First-principles data

Crystal, Symmetry, Theory, Mixing energy relative to MgGeP₂ and BeGeP₂ in the I-42d structure [meV per atom]
MgBeGe₂P₄, C2, MACE-MPA-0 (machine-learned potential), 44.59